Formula & Space group & Theory & Result \\
\hline
monoclinic LiGa(NH2)4 & No. 4 & r²SCAN+rVV10 & closest N–H contact distance 1.01 Å; closest Ga–N contact distance 1.91 Å; closest Li–N contact distance 2.05 Å \\
cubic SrMgNiH4 & No. 198 & r²SCAN & closest Ni–H contact distance 1.58 Å; closest Mg–H contact distance 2.14 Å; closest Sr–H contact distance 2.51 Å \\
monoclinic NiHf2S4 & No. 8 & r²SCAN & closest Ni–S contact distance 2.18 Å; closest Hf–S contact distance 2.51 Å \\
tetragonal Li4SrN2 & No. 141 & r²SCAN & closest Li–N contact distance 1.90 Å; closest Sr–N contact distance 2.64 Å \\
triclinic CuPt2F12 & No. 2 & r²SCAN+rVV10 & closest Pt–F contact distance 1.86 Å; closest Cu–F contact distance 1.92 Å \\
orthorhombic Ta2O5 (tantalum pentoxide) & No. 55 & r²SCAN & closest Ta–O contact distance 1.81 Å \\
orthorhombic CsLiPuSe3 & No. 63 & r²SCAN+rVV10 & closest Li–Se contact distance 2.52 Å; closest Pu–Se contact distance 2.83 Å; closest Cs–Se contact distance 3.61 Å \\
tetragonal Zn2OSe & No. 122 & r²SCAN & closest Zn–O contact distance 2.01 Å; closest Zn–Se contact distance 2.44 Å \\
CsCdBr3 & P63/mmc & r²SCAN+rVV10 & closest Cd–Br contact distance 2.78 Å; closest Cs–Br contact distance 3.82 Å \\
monoclinic MgV3O8 & No. 15 & r²SCAN+U & closest V–O contact distance 1.62 Å; closest Mg–O contact distance 1.98 Å \\
monoclinic La2(CN2)3 & No. 12 & r²SCAN & closest C–N contact distance 1.21 Å; closest La–N contact distance 2.49 Å \\
orthorhombic Na3AgS2 & No. 72 & r²SCAN & closest Ag–S contact distance 2.39 Å; closest Na–S contact distance 2.75 Å \\
tetragonal KNaNdNbO5 & No. 129 & r²SCAN & closest Nb–O contact distance 1.84 Å; closest Na–O contact distance 2.26 Å; closest Nd–O contact distance 2.48 Å; closest K–O contact distance 2.88 Å \\
orthorhombic MgPd3O6 & No. 65 & r²SCAN & closest Pd–O contact distance 1.95 Å; closest Mg–O contact distance 2.15 Å \\
SrGe2F6 & C2/m & r²SCAN+rVV10 & closest Ge–F contact distance 1.84 Å; closest Sr–F contact distance 2.48 Å \\
orthorhombic CdC2H3PO3·H2O & No. 31 & r²SCAN+rVV10 & closest H–O contact distance 0.98 Å; closest H–C contact distance 1.08 Å; closest P–O contact distance 1.51 Å; closest Cd–O contact distance 2.20 Å \\
rhombohedral AuSiP & No. 160 & r²SCAN & closest Si–P contact distance 2.27 Å; closest Au–Si contact distance 2.33 Å \\
bilayer Ruddlesden–Popper La327 & No. 63 & r²SCAN & closest Ni–O contact distance 1.92 Å; closest La–O contact distance 2.39 Å \\
monoclinic Ba2Zn2P2O & No. 12 & r²SCAN & closest Zn–O contact distance 2.09 Å; closest Zn–P contact distance 2.40 Å; closest Ba–O contact distance 2.77 Å \\
Y3Sc2Al3O12 garnet & - & r²SCAN & closest Al–O contact distance 1.77 Å; closest Sc–O contact distance 2.09 Å; closest Y–O contact distance 2.35 Å \\
Na8SnP4 & Fd-3m & r²SCAN & closest Sn–P contact distance 2.55 Å; closest Na–Sn contact distance 2.94 Å; closest Na–P contact distance 2.95 Å \\
tetragonal Cs2CaH4 & No. 139 & r²SCAN & closest Ca–H contact distance 2.30 Å; closest Cs–H contact distance 3.17 Å \\
colquiriite-type LiCaGaF6 & - & r²SCAN & closest Ga–F contact distance 1.89 Å; closest Li–F contact distance 2.00 Å; closest Ca–F contact distance 2.28 Å \\
hexagonal La4MnOSe6 & No. 186 & r²SCAN & closest La–O contact distance 2.39 Å; closest Mn–Se contact distance 2.65 Å; closest La–Se contact distance 2.98 Å \\